[r2SCAN] sphalerite zinc telluride, Sn_Te, defect charge of -2: separation between the tin atom and each of its 4 nearest zinc atoms = 2.51 Å, radial force constant kr between Sn and each of its 4 nearest Zn neighbours = 7.1 eV/Å²